Task: estimate the LAK on r2SCAN geometries result for an In atom (bonded to 6 O; 3.42 Å from the defect) at an O vacancy (charge +2; the missing O was bonded to 3 In and 1 Zn; nearest metals Zn at 1.9 Å, In at 2.3 Å, In at 2.4 Å, In at 2.6 Å and In at 3.4 Å) in amorphous In-Ga-Zn oxide (In:Ga:Zn = 3:1:2) (remark: such values missed their lab check, which had only other elements; a learned potential made the glass; includes a lasting rearrangement of the glass).
Answer: ¹¹⁵In quadrupolar coupling constant C_Q 237 MHz

Task: estimate the HSE06 on r2SCAN geometries result for an In atom (bonded to 6 O at 2.13 to 2.20 Å) in In-Ga-Zn oxide (amorphous, 3:1:1 metal atomic ratio) (pristine structure from quench run 1) (remark: such values missed their lab check, which had only other elements; a learned potential made the glass; the sign means little, as η is near 1).
Answer: ¹¹⁵In quadrupolar coupling constant C_Q -133 MHz

Task: estimate the DFT (r2SCAN) result for an In atom (bonded to 6 O; 3.65 Å from the defect) at an O vacancy (charge +2; the missing O was bonded to 2 In and 2 Zn; nearest metals Zn at 1.6 Å, Zn at 1.9 Å, In at 2.5 Å, In at 2.6 Å and Ga at 3.0 Å) in amorphous InGaZnO4 (cooled at 270 K/ps) (remark: such values missed their lab check, which had only other elements; a learned potential made the glass; includes a lasting rearrangement of the glass).
Answer: ¹¹⁵In quadrupolar coupling constant C_Q 172 MHz and EFG tensor asymmetry 0.82

Task: estimate the LAK on r2SCAN geometries result for an In atom (with a share of the trapped electrons; neighbours O at 2.11, 2.11, 2.35 and 2.43 Å; nearest metal Ga at 2.74 Å; 2.82 Å from the defect) at interstitial H (charge -1; as a hydroxyl; nearest metals In at 2.5 Å, In at 2.7 Å, Zn at 2.7 Å, In at 2.8 Å and Ga at 3.0 Å) in In-Ga-Zn oxide (amorphous, 2:1:1 metal atomic ratio) (remark: such values missed their lab check, which had only other elements; a learned potential made the glass; metals trap two of the electrons, and in HSE06 such forms are almost never as stable as charge +1; includes a lasting rearrangement of the glass).
Answer: ¹¹⁵In quadrupolar coupling constant C_Q -379 MHz and EFG tensor asymmetry 0.56

Task: estimate the LAK on r2SCAN geometries result for an In atom (bonded to 5 O; 3.99 Å from the defect) at an O vacancy (charge +2; the missing O was bonded to 1 In, 1 Ga and 2 Zn; nearest metals In at 2.3 Å, Zn at 2.4 Å, Zn at 2.5 Å, Ga at 3.1 Å and Zn at 3.2 Å) in In-Ga-Zn oxide (amorphous, 4:1:1 metal atomic ratio) (remark: such values missed their lab check, which had only other elements; a learned potential made the glass; includes a lasting rearrangement of the glass).
Answer: ¹¹⁵In quadrupolar coupling constant C_Q -255 MHz

Q: What does LAK on r2SCAN geometries give for an In atom (bonded to 5 O; 3.39 Å from the defect) at interstitial H (charge +1; as a hydroxyl; nearest metals Zn at 2.4 Å, In at 2.6 Å, Ga at 2.6 Å, In at 2.8 Å and In at 3.1 Å) in amorphous In-Ga-Zn oxide (In:Ga:Zn = 5:1:3) (remark: such values missed their lab check, which had only other elements; a learned potential made the glass; the sign means little, as η is near 1)?
A: The ¹¹⁵In quadrupolar coupling constant C_Q is -164 MHz.

Task: estimate the DFT (r2SCAN) result for an In atom (bonded to 5 O; 2.56 Å from the defect) at an O vacancy (charge +2; the missing O was bonded to 4 In; nearest metals In at 2.1 Å, In at 2.3 Å, In at 2.3 Å, In at 2.6 Å and Zn at 3.0 Å) in a-In-Zn-O (cation ratio In:Zn = 1:1) (remark: such values missed their lab check, which had only other elements; a learned potential made the glass).
Answer: ¹¹⁵In quadrupolar coupling constant C_Q 295 MHz and EFG tensor asymmetry 0.72

Task: estimate the HSE06 on r2SCAN geometries result for an In atom (neighbours O at 2.03, 2.10, 2.16, 2.20 and 2.25 Å; nearest metal In at 3.32 Å; 2.56 Å from the defect) at interstitial H (charge +1; as a hydroxyl; nearest metals In at 2.6 Å, In at 2.7 Å, In at 2.8 Å, In at 2.9 Å and In at 3.1 Å) in amorphous In2O3 (a-In2O3) (remark: such values missed their lab check, which had only other elements; a learned potential made the glass).
Answer: ¹¹⁵In quadrupolar coupling constant C_Q -222 MHz and EFG tensor asymmetry 0.78

Task: estimate the LAK on r2SCAN geometries result for an In atom (bonded to 6 O; 3.42 Å from the defect) at an O vacancy holding one H (charge +1; as H on metal; the missing O was bonded to 3 In; nearest metals In at 2.0 Å, In at 2.1 Å, In at 2.5 Å, Ga at 3.2 Å and In at 3.5 Å) in a-In-Ga-O (cation ratio In:Ga = 1:1) (remark: such values missed their lab check, which had only other elements; a learned potential made the glass).
Answer: ¹¹⁵In quadrupolar coupling constant C_Q -429 MHz

Q: What does LAK on r2SCAN geometries give for an In atom (bonded to 5 O at 2.03 to 2.19 Å) in In-Ga-Zn oxide (amorphous, 10:1:1 metal atomic ratio) (pristine structure from quench run 2) (remark: such values missed their lab check, which had only other elements; a learned potential made the glass)?
A: The ¹¹⁵In quadrupolar coupling constant C_Q is 366 MHz.

Q: What does DFT (r2SCAN) give for an In atom (bonded to 5 O at 2.01 to 2.32 Å) in In-Ga-Zn oxide (amorphous, 2:3:1 metal atomic ratio) (pristine structure from quench run 1) (remark: such values missed their lab check, which had only other elements; a learned potential made the glass)?
A: The ¹¹⁵In quadrupolar coupling constant C_Q is -226 MHz and the EFG tensor asymmetry is 0.62.

Task: estimate the DFT (r2SCAN) result for an In atom (bonded to 5 O and 1 H; to 6 O without the defect; 2.08 Å from the defect) at an O vacancy holding two H (charge 0; as two H on metals; the missing O was bonded to 3 In and 1 Zn; nearest metals In at 2.1 Å, Zn at 2.1 Å, In at 2.2 Å, In at 2.6 Å and Zn at 2.9 Å) in amorphous In-Zn oxide (In:Zn = 1:3) (remark: such values missed their lab check, which had only other elements; a learned potential made the glass).
Answer: ¹¹⁵In quadrupolar coupling constant C_Q 208 MHz and EFG tensor asymmetry 0.32

Q: What does r2SCAN with semicore states give for an In atom (bonded to 6 O at 2.11 to 2.39 Å) in In-Ga-Zn oxide (amorphous, 3:2:1 metal atomic ratio) (pristine structure from quench run 2) (remark: such values missed their lab check, which had only other elements; a learned potential made the glass)?
A: The ¹¹⁵In quadrupolar coupling constant C_Q is -161 MHz.

Task: estimate the HSE06 on r2SCAN geometries result for an In atom (bonded to 6 O; 3.91 Å from the defect) at interstitial H (charge -1; as a hydroxyl; nearest metals In at 2.6 Å, In at 2.7 Å, In at 2.8 Å, In at 2.9 Å and In at 2.9 Å) in a-In-Zn-O (cation ratio In:Zn = 5:1) (remark: such values missed their lab check, which had only other elements; a learned potential made the glass; it may ionize in a larger cell; metals trap two of the electrons, and in HSE06 such forms are almost never as stable as charge +1; includes a lasting rearrangement of the glass).
Answer: ¹¹⁵In quadrupolar coupling constant C_Q 351 MHz

Q: What does DFT (r2SCAN) give for an In atom (with a share of the trapped electrons; neighbours O at 2.21, 2.28, 2.32 and 2.48 Å; nearest metal Ga at 2.95 Å; 1.77 Å from the defect) at an O vacancy (charge 0; the missing O was bonded to 2 In and 2 Ga; nearest metals Ga at 1.8 Å, In at 1.8 Å, Ga at 2.2 Å, In at 2.8 Å and Ga at 3.5 Å) in a-In-Ga-O (cation ratio In:Ga = 1:2) (remark: such values missed their lab check, which had only other elements; a learned potential made the glass; includes a lasting rearrangement of the glass; the sign means little, as η is near 1)?
A: The ¹¹⁵In quadrupolar coupling constant C_Q is -96 MHz and the EFG tensor asymmetry is 0.92.

Q: What does LAK on r2SCAN geometries give for an In atom (bonded to 5 O; 2.95 Å from the defect) at interstitial H (charge -1; as H on metal; nearest metals Zn at 1.7 Å, Zn at 1.8 Å, In at 2.6 Å, In at 2.9 Å and Ga at 3.0 Å) in amorphous In-Ga-Zn oxide (In:Ga:Zn = 5:1:6) (remark: such values missed their lab check, which had only other elements; a learned potential made the glass; usually not the lowest form at this charge)?
A: The ¹¹⁵In quadrupolar coupling constant C_Q is 325 MHz.

Task: estimate the LAK on r2SCAN geometries result for an In atom (bonded to 6 O; 2.78 Å from the defect) at an O vacancy holding one H (charge +1; as H on metal; the missing O was bonded to 3 In and 1 Ga; nearest metals Ga at 1.8 Å, In at 2.3 Å, In at 2.4 Å, In at 2.8 Å and In at 3.7 Å) in a-In-Ga-O (cation ratio In:Ga = 3:1) (remark: such values missed their lab check, which had only other elements; a learned potential made the glass).
Answer: ¹¹⁵In quadrupolar coupling constant C_Q -347 MHz

Q: What does DFT (r2SCAN) give for an In atom (bonded to 5 O at 2.06 to 2.38 Å) in amorphous In-Ga-Zn oxide (In:Ga:Zn = 4:2:3) (defect-free, quenched sample 4) (remark: such values missed their lab check, which had only other elements; a learned potential made the glass)?
A: The ¹¹⁵In quadrupolar coupling constant C_Q is 100 MHz and the EFG tensor asymmetry is 0.58.

Task: estimate the LAK on r2SCAN geometries result for an In atom (bonded to 6 O at 2.12 to 2.35 Å) in In-Ga-Zn oxide (amorphous, 2:2:1 metal atomic ratio) (pristine structure from quench run 3) (remark: such values missed their lab check, which had only other elements; a learned potential made the glass).
Answer: ¹¹⁵In quadrupolar coupling constant C_Q -164 MHz

Task: estimate the DFT (r2SCAN) result for an In atom (with a share of the trapped electrons; neighbours O at 2.07, 2.27, 2.28 and 2.32 Å; nearest metal Zn at 2.56 Å; 1.97 Å from the defect) at an O vacancy holding one H (charge -1; as H on metal; the missing O was bonded to 1 In and 2 Zn; nearest metals Zn at 1.6 Å, Zn at 1.9 Å, In at 2.0 Å, Zn at 3.0 Å and Zn at 3.1 Å) in In-Ga-Zn oxide (amorphous, 1:1:2 metal atomic ratio) (remark: such values missed their lab check, which had only other elements; a learned potential made the glass; it may ionize in a larger cell; metals trap two of the electrons, and in HSE06 such forms are almost never as stable as charge +1).
Answer: ¹¹⁵In quadrupolar coupling constant C_Q -422 MHz and EFG tensor asymmetry 0.40

Task: estimate the DFT (r2SCAN) result for an In atom (bonded to 5 O at 2.04 to 2.25 Å) in In-Ga-Zn oxide (amorphous, 1:3:6 metal atomic ratio) (pristine structure from quench run 4) (remark: such values missed their lab check, which had only other elements; a learned potential made the glass).
Answer: ¹¹⁵In quadrupolar coupling constant C_Q 242 MHz and EFG tensor asymmetry 0.70

Task: estimate the r2SCAN with semicore states result for an In atom (bonded to 5 O at 2.05 to 2.21 Å) in a-In-Zn-O (cation ratio In:Zn = 1:2) (pristine structure from quench run 1) (remark: such values missed their lab check, which had only other elements; a learned potential made the glass).
Answer: ¹¹⁵In quadrupolar coupling constant C_Q -211 MHz

Task: estimate the DFT (r2SCAN) result for an In atom (bonded to 5 O; 3.06 Å from the defect) at interstitial H (charge +1; as a hydroxyl; nearest metals Ga at 2.4 Å, Ga at 2.5 Å, Ga at 2.6 Å, Ga at 2.6 Å and In at 2.7 Å) in In-Ga-Zn oxide (amorphous, 1:4:1 metal atomic ratio) (remark: such values missed their lab check, which had only other elements; a learned potential made the glass).
Answer: ¹¹⁵In quadrupolar coupling constant C_Q -355 MHz and EFG tensor asymmetry 0.60

Task: estimate the DFT (r2SCAN) result for an In atom (bonded to 6 O; 3.96 Å from the defect) at interstitial H (charge +1; as a hydroxyl; nearest metals In at 2.6 Å, Zn at 2.6 Å, In at 2.7 Å, In at 3.1 Å and In at 3.2 Å) in a-In-Zn-O (cation ratio In:Zn = 2:1) (remark: such values missed their lab check, which had only other elements; a learned potential made the glass; includes a lasting rearrangement of the glass).
Answer: ¹¹⁵In quadrupolar coupling constant C_Q -240 MHz and EFG tensor asymmetry 0.85

Q: What does DFT (r2SCAN) give for an In atom (with a share of the trapped electrons; neighbours O at 2.07, 2.17 and 2.24 Å; nearest metal In at 2.91 Å; 1.82 Å from the defect) at an O vacancy (charge 0; the missing O was bonded to 2 In, 1 Ga and 1 Zn; nearest metals In at 1.8 Å, In at 1.9 Å, Ga at 2.2 Å, Zn at 2.5 Å and Ga at 3.6 Å) in In-Ga-Zn oxide (amorphous, 1:3:2 metal atomic ratio) (remark: such values missed their lab check, which had only other elements; a learned potential made the glass; the sign means little, as η is near 1)?
A: The ¹¹⁵In quadrupolar coupling constant C_Q is 286 MHz and the EFG tensor asymmetry is 0.92.

Task: estimate the LAK on r2SCAN geometries result for an In atom (bonded to 5 O and 1 H; to 5 O without the defect; 1.95 Å from the defect) at an O vacancy holding two H (charge +2; as one H on metal and a hydroxyl; the missing O was bonded to 1 In, 2 Ga and 1 Zn; nearest metals Zn at 1.8 Å, In at 2.0 Å, Ga at 2.4 Å, Ga at 2.8 Å and Ga at 3.2 Å) in In-Ga-Zn oxide (amorphous, 1:2:1 metal atomic ratio) (remark: such values missed their lab check, which had only other elements; a learned potential made the glass; includes a lasting rearrangement of the glass; the sign means little, as η is near 1).
Answer: ¹¹⁵In quadrupolar coupling constant C_Q 101 MHz

Q: What does LAK on r2SCAN geometries give for an In atom (bonded to 6 O; 3.38 Å from the defect) at an O vacancy (charge +2; the missing O was bonded to 2 In and 1 Ga; nearest metals Ga at 1.8 Å, In at 2.5 Å, In at 2.6 Å, In at 2.9 Å and In at 3.4 Å) in a-In-Ga-O (cation ratio In:Ga = 2:1) (remark: such values missed their lab check, which had only other elements; a learned potential made the glass; includes a lasting rearrangement of the glass)?
A: The ¹¹⁵In quadrupolar coupling constant C_Q is 170 MHz.

Q: What does LAK on r2SCAN geometries give for an In atom (bonded to 6 O at 2.12 to 2.30 Å) in In-Ga-Zn oxide (amorphous, 2:1:3 metal atomic ratio) (pristine structure from quench run 1) (remark: such values missed their lab check, which had only other elements; a learned potential made the glass)?
A: The ¹¹⁵In quadrupolar coupling constant C_Q is 117 MHz.